First-principles data

## BaCaSn₂O₆ in P4/mmm, #123
rigid-ion Morse (force field) results
polycrystalline shear modulus in the Voigt-Reuss-Hill approximation: 89.58 GPa
E_Hill: 225.5 GPa
elastic stiffness constant C11: 283.0 GPa
elastic stiffness constant C12: 96.55 GPa
elastic stiffness constant C13: 89.29 GPa
elastic stiffness constant C33: 286.4 GPa

## MgScGe₂ in Amm2, #38
DFT (LDA) results
density of states within about 0.2 eV of the Fermi energy: 0.446 states/eV per atom
mean Fermi velocity ⟨v_F⟩: 4.281 10⁵ m/s

## ZnCdSn₄O₆ in Cm, #8, (010) biaxial strain, ε = +0.75%
DFT-PBE results
directionally averaged hole effective mass (harmonic mean): 1.627 m0
elastic strain energy: 0.523 meV per atom
mean in-plane stress σ_∥ (positive = tensile): 0.750 GPa

## Au₄Ga₄SSe₇ in P3m1, #156
r²SCAN+D3(BJ) results
density: 6.703 g/cm3
mean nearest-neighbour (NN) spacing: 2.446 Å
unit cell dimension a: 3.933 Å
cell length c: 30.55 Å
mean distance between the gold site and the 4 closest atoms: 2.519 Å

## CdMgSSe in R3m
DFT (LDA) results
density: 4.178 g/cm3
mean nearest-neighbour (NN) spacing: 2.471 Å
unit cell dimension a: 4.123 Å
cell length c: 20.07 Å
mean distance between the magnesium site and the 4 closest atoms: 2.501 Å

## Mn₂Te₃ in R3̄c, #167, (0001) biaxial strain, ε = +1.6%
WC results
magnetic moment per atom: 0.0 Bohr magnetons per atom

## K₂TaNbO₆ in P4mm, #99
revTPSS results
calculated band-gap energy: 1.7 eV
measured: KTa0.5Nb0.5O3 (alloy): band gap 3.6 eV

## C15 YIr2 in Fd-3m, +0.5% biaxial strain in the (001) plane
PBE+rVV10L results
density of states within about 0.2 eV of the Fermi energy: 0.610 states/eV per atom